First-principles data

crystal & symmetry & case & method & remark & result \\
\hline
gaseous SiF3(NC4H8) & - & NC4H8: pyrrolidino & PBE0-D3(BJ) & - & molecular dipole 3.29 D; ε$_{HOMO}$ -7.23 eV; calculated E$_{gap}$ (HOMO-LUMO) 6.89 eV; zero point energy 341.1 kJ mol⁻¹; S°_298 409 J/(mol K); harmonic frequency of the strongest IR band 953 cm⁻¹ \\
wurtzite GaN & P63mc & Ge on N's site, net spin 1 μB at charge 0 and 0 μB at charge -1 & DD-r2SCAN + one-dimensional multiphonon theory with HSE06 coupling & from an extrapolated curve; other routes probably dominate; such values missed their lab check badly, and real capture can be far faster & direct MPE hole capture cross section at 300 K (initial charge -1) 2.4e-22 cm² \\
dissociative electron attachment to gas-phase NbCl$_{5}$ yielding NbCl$_{4}$⁻ + Cl & - & - & CCSD(T)//ωB97X-D3(BJ) & not checked against measurements; a large triples correction & thermochemical threshold at 0 K 0.30 eV \\
CaCu2Sn2 & C2/m & r2SCAN structure, axes b < c < a & r2SCAN + Boltzmann transport with a constant mean free path & this method missed its lab check & orientationally averaged weak-field ordinary Hall coefficient at 295 K 2.31 ×10⁻¹⁰ m³/C \\
amorphous In-Zn-O with In:Zn = 1:1 & - & metal with a share of the trapped electrons at interstitial H (charge -1; with two electrons trapped on metals) & r2SCAN ΔSCF & not checked against measurements; a learned potential made the glass; without the cell's charged background, about 0.2 eV higher per unit of positive charge; some sites may ionize in a larger cell; most sites include a lasting rearrangement of the glass; most sites are probably less stable than at charge +1 & Zn 2p binding energy minus its mean value in the defect-free film (averaged over 6 Zn sites) -0.01 eV; lowest shift in Zn 2p core-electron binding energy (ΔCEBE) among 6 zinc sites, measured from the zinc mean in the defect-free film -0.38 eV; Zn 2p binding energy minus its mean over Zn atoms in the defect-free film, highest of 6 sites where the atom in question is Zn 0.21 eV \\
Te-alloyed polar Pca2₁ Hf$_{0.5}$Zr$_{0.5}$O$_{2}$ with Te on 12.5% of cation sites & - & zero pressure, one Hf$_{14}$Zr$_{14}$Te$_{4}$O$_{64}$ SQS & r2SCAN+rVV10 & - & volume/cation 34.14 Å³; average polar distortion amplitude per anion, measured from the fluorite positions 0.267 Å \\
monoclinic (P21/c) Hf0.5Zr0.5O2 with Ti on 6.25% of the cation sites & - & clamped to the polar phase's (001) plane at -1% biaxial strain, in its own lowest orientation, one quasi-random Hf15Zr15Ti2O64 cell & r2SCAN+rVV10 & not checked against measurements & calculated energy band gap (counting any defect levels) 3.5 eV \\
substitutional Ta at a lattice site 0.7 Å below the stepped Ir(211) surface & - & - & rev-vdW-DF2 & this method missed its lab check on pure metals & Ta_Ir defect formation energy with chemical potentials from solid Ta and solid Ir -2.15 eV; ΔE$_{seg}$ (this site minus the equivalent site at 4.6 Å depth) -0.15 eV \\
EtCpH adsorbed on Ni-terminated δ-Ni2Si(100) (axes b < a < c) & - & EtCpH: 1-ethylcyclopentadiene & optB88-vdW//rev-vdW-DF2 & the same calculation in rev-vdW-DF2 missed its lab check on binding energies & harmonic ΔG$_{ads}$ at 200 °C, 10 Pa -0.74 eV; harmonic ΔG$_{ads}$ at 300 °C, 10 Pa -0.45 eV; harmonic ΔG$_{ads}$ at 400 °C, 10 Pa -0.16 eV \\
near-interface V_O for SiO$_{2}$ on the polar c-plane faces of 4H-SiC & - & 4.0 Å into the amorphous SiO$_{2}$ from interface 1, the Si face (0001) of 4H-SiC against SiO$_{2}$, site bonded to 2 Si & DFT-HSE06 & one site in one model; shallow levels aren't counted & stable net charge throughout the forbidden gap of the 4H polytype of SiC 0.00 e \\
Al-doped polar orthorhombic ZrO$_{2}$ (Pca2₁) with Al on 6.25% of cation sites and charge-compensating vacancies on 1.56% of O sites & - & (001) epitaxial film, biaxial strain of 0%, alloy modelled by one Zr$_{30}$Al$_{2}$O$_{63}$ SQS, spatially uniform switching by oxygen transit through the metal planes, via Pbcm & r2SCAN+rVV10 & - & V$_{TS}$ per cation 32.92 Å³; calculated energy band gap (at the transition state) 3.8 eV \\
amorphous SiO$_{2}$ film surface with an areal OH density of 4.1/nm² & - & reaction Ru(PhEt)(Et-chd) → Ru(PhEt)* + Et-chd (Ru(PhEt)(Et-chd) = (1-ethyl-1,4-cyclohexadiene)(ethylbenzene)ruthenium) at a full inhibitor layer of acetic acid (bound by AcOH + OH* → C2H3O2* + H2O; 3.4 per nm²), less one molecule per cell,, simulation cell cross-section 1.45 nm² & optB88-vdW//r2SCAN+rVV10 & not checked against measurements; from a constrained structure, not a true saddle; one patch of a glass that a learned potential made; the constraint may raise the top; the slab has a lower form; the true top may be higher & E$_{TS}$ relative to the separated reactants 1.40 eV; ΔE$_{TS}$, inhibited minus uninhibited surface, each at its best site 1.42 eV \\
Si–H bond oxidation by peracetic acid (PAA) in water for the Si(GeH$_{3}$)$_{3}$-H cluster model of SiGe & - & oxidation in a single elementary step, 1 molar etchant, 3 more waters included explicitly & ωB97M-V/C-PCM//B3LYP-D4 & this method missed its lab check; B3LYP-D4 and ωB97M-V disagree, so the saddle may be misplaced; probably too high, as this functional overestimates saddles with a long O-O bond & maximum Gibbs energy rise from the reactants or any minimum to a later transition state at 25 °C 157.2 kJ mol⁻¹; log10 of the per-bond transition state theory rate in s⁻¹ at 25 °C in 1 M etchant -14.7 \\
gas-phase reaction MoO2(tBu-amd)2 → MoO(tBu-amd)2 + O & - & tBu-amd: N,N'-di-tert-butylacetamidinato & ωB97M-V//PBE0-D3(BJ) & not checked against measurements; the functionals disagree widely & BDE_298 489.9 kJ mol⁻¹; Gibbs free energy of reaction at 298 K and 1 bar 451 kJ mol⁻¹; Gibbs free energy of reaction at 500 K and 1 bar 423 kJ mol⁻¹; Gibbs free energy of reaction at 700 K and 1 bar 394 kJ mol⁻¹ \\
amorphous In-Zn-O with In:Zn = 1:5 & - & Zn atom (bonded to 4 O; 3.90 Å from the defect) at an O vacancy holding two H (charge 0; as two H on metals; the missing O was bonded to 1 In and 3 Zn; nearest metals Zn at 2.0 Å, Zn at 2.1 Å, In at 2.4 Å, Zn at 2.6 Å and Zn at 2.6 Å) & LAK on r2SCAN geometries & such values missed their lab check; a learned potential made the glass & ⁶⁷Zn C_Q 19.0 MHz \\
substitutional nitrogen impurity (N_O) in amorphous In-Ga-Zn-O of composition In:Ga:Zn = 1:1:4 & - & O site originally coordinated by two Ga at 1.84 and 1.88 Å and two Zn at 2.02 and 2.25 Å & DFT-HSE06 & a learned potential made the glass; not checked against measurements, and a related check on crystals missed; a single hole may be bound too weakly; one site in one model & (0/+) thermodynamic transition level below the conduction band edge 0.39 eV; (0/+) thermodynamic transition level above the valence band edge 1.96 eV \\
Pca2_1 Hf$_{0.5}$Zr$_{0.5}$O$_{2}$ (011) slab in vacuum (8 cation layers) & - & polar axis: c, ordering: alternate Hf and Zr planes, adsorbate loading per face: 1 HCl per 37 Å² & r2SCAN+rVV10 & not checked against measurements; it may have no barrier to the lower form; only metastable & mean M–(μ_2-Cl) bond distance on the face with positive bound charge 2.72 Å; average q$_{Bader}$ of Cl bound to 2 cations (P+ face) -0.73 e; mean M–(μ_3-O) bond distance on the face with positive bound charge 2.09 Å; average q$_{Bader}$ of O bound to 3 cations (P+ face) -1.29 e; mean bond length ⟨d⟩ between OH and its 1 cation neighbour on the face with positive bound charge 1.93 Å; ⟨q$_{Bader}$⟩ for OH coordinated by 1 cation on the positive polar face -0.63 e \\
the product complex of the gas-phase ligand exchange MoO2I2 + AlH(CH3)2 → MoH(O)2I + Al(CH3)2I & - & singlet & ωB97X-D3(BJ) & - & scissile Mo–I bond distance 2.72 Å; Mayer bond order for the molybdenum–iodine bond that undergoes cleavage in the reaction 0.93; scissile Al–H bond distance 3.95 Å; Mayer bond order for the aluminum–hydrogen bond that undergoes cleavage in the reaction 0.00; r_Mo–H (bond formed during the reaction) 1.68 Å; bond order (Mayer) of the Mo–H bond formed on going from reactants to products 0.90 \\
B-Lu co-doped wurtzite AlN with 4.17% B and 4.17% Lu on the cation sites & - & zero pressure, one Al$_{44}$B$_{2}$Lu$_{2}$N$_{48}$ SQS & DFT (LDA) & the same calculation in HSE06 missed its lab check & calculated energy band gap (counting any defect levels) 4.3 eV \\
neutral C atom interacting with a neutral Sb atom in vacuum & - & lowest of the calculated electronic states & scalar-relativistic r2SCAN & - & HOMO level at 0.2 Å separation -3.35 eV; HOMO level at 0.25 Å separation -3.88 eV; HOMO level at 0.3 Å separation -3.64 eV; HOMO level at 0.35 Å separation -2.80 eV; HOMO level at 0.4 Å separation -1.37 eV; HOMO level at 0.45 Å separation -2.94 eV \\
Ru(acac)3 adsorbed on Mo(110), with half a layer of O in threefold hollows (2×1) & - & coverage 0.55 per nm², intact & vdW-DF2 & not checked against measurements; partly dissociated, with a bond stretched by over 18% & binding energy to the surface (negative if bound) -1.37 eV \\
amorphous Al$_{2}$O$_{3}$ film surface with an areal OH density of 7.2/nm² & - & reaction C2H5S2* + H* → ethanedithiol at a full inhibitor layer of 1,2-ethanedithiol (bound by ethanedithiol + OH* → C2H5S2* + H2O; 2.7 per nm²), simulation cell cross-section 1.11 nm² & transition-state theory on rev-vdW-DF2//r2SCAN+rVV10 & r2SCAN+rVV10 missed its lab check on layers' densities and losses; one patch of a glass that a learned potential made; the loss may only thin the layer; the reference surface relaxed to a lower form; the slab has a lower form & log10 of the net rate per site in s⁻¹ at 150 °C, ignoring competing reactions 6.5; log10 of the net rate per site in s⁻¹ at 250 °C, ignoring competing reactions 8.6; log10 of the net rate per site in s⁻¹ at 350 °C, ignoring competing reactions 10.0; log10 of the net rate per site in s⁻¹ at 450 °C, ignoring competing reactions 11.0 \\
hydroxyl-covered anatase TiO$_{2}$(001) with a terminal OH density of 4.7 × 10¹⁴ cm⁻² & - & O atom (in C6H15O3Ti; bonded to C and Ti, and to Ti of the surface) of the adsorbed product of the step O-Ti(OiPr)3* + H2O → O-Ti(OH)(OiPr)2* + iPrOH (earlier: Ti(OiPr)4 binds at O-H and loses OiPr as iPrOH), surface coverage 0.78 nm⁻² & r2SCAN ΔSCF on r2SCAN+rVV10 geometries & not checked against measurements; the real surface's full reconstruction is left out; the product may have lower forms & core-level O 1s binding-energy shift (relative to O bonded to C and Ti in gaseous Ti(OiPr)4) 0.21 eV; initial-state part of the O 1s shift (relative to O bonded to C and Ti in gaseous Ti(OiPr)4) 1.50 eV; final-state (screening) part of the O 1s shift (relative to O bonded to C and Ti in gaseous Ti(OiPr)4) -1.29 eV \\
gas-phase dissociation SiMe3(OAc) → SiMe3 + OAc & - & - & B2GP-PLYP-D3(BJ)//ωB97X-D3(BJ) & not checked against measurements & dissociation energy at 0 K 5.24 eV \\